When Cl_{O} (next to 1 Ga) in ZnTlGaO4 (space group R3m) (1 out of 16) is calculated with WC (remark: doubtful: it includes the strain energy of another functional's geometry), the substitutional energy is 2.38 eV.
When N_{O} (2-fold site) in LaCu2InO4 (space group C2/m) (25% N-doped, at a (001) biaxial strain of +2% (ordered structure's axes)) is calculated with HSEsol, the calculated E_LUMO − E_HOMO is 1.326 eV, the cell spin magnetic moment is 1 μ_B and the maximum local spin moment is 0.414 μ_B.
We ran r2SCAN on a (010)-oriented ThReB4 surface (space group Cmmm) (14.3 Å thick film) and found that its mean nearest-neighbour (NN) spacing is 2.027 angstrom, its vertical distance between the film's topmost and bottommost nuclei is 13.35 angstrom and its separation of the closest pair of atoms is 1.698 angstrom.
When a film with its surfaces parallel to the (110) planes of InP (thickness ≈ 8 Å, Sb substituted for the outermost P) is calculated with r2SCAN, the VBM depth below vacuum is 4.57 eV.
When Se_{Sb} (next to 1 Ge and 3 Sn) in ordered Sn0.5Ge0.5Sb (space group R3m) (doped with 6.25% selenium) is calculated with PBE, the mean density of states in a window of roughly ±0.4 eV centred on E_F is 0.389 states/eV per atom.
When the (10-10) surface of Ge (space group P63/mmc) (10.3 Å film) is calculated with PET-MAD-S 1.6 (machine-learned potential) (remark: doubtful: the cells may differ in a second way, such as a distortion that only some of them made, so their differences needn't come from the stated change), the specific surface energy is 0.27 J/m2. Experiment gives Ge (Fd-3m) a surface energy of 1.06 J/m² ({111} implied).
We ran PBE on a (11-20)-oriented RbCd4As3 surface (space group R-3m) (8.9 Å thick film) and found that its electron affinity (EA) is 3.67 eV.
When a neutral Ti interstitial in δ′-Ti2N (space group I41/amd) (30-atom cell) is calculated with r2SCAN, the mean density of states in a window of roughly ±0.4 eV centred on E_F is 0.526 states/eV per atom.
When Pb_{Ta} (site 2 of 2) in ordered Ta0.75Nb0.25C (space group Cmmm) (1 out of 12) is calculated with optB88-vdW (remark: doubtful: it includes the strain energy of another functional's geometry), the substitutional energy is 8.16 eV.
When Cs2H4AsPO8 (space group Pm) is calculated with HSE06 (remark: doubtful: it includes the strain energy of another functional's geometry), the mixing energy relative to CsH2PO4 and CsH2AsO4 in the P21/m structure is 2.343 meV/atom.
We ran PBE on a (110)-oriented Ru2IrAg surface (space group Pmmm) (4.5 Å thick film) and found that its calculated E_gap is 0.00 eV.
When RuCo3Si4 (space group R3) is calculated with PBEsol, the mean density of states in a window of roughly ±0.4 eV centred on E_F is 0.518 states/eV per atom, the spin polarisation in the vicinity of the Fermi level is -27.72 % and the maximum local spin moment is 0.286 μ_B.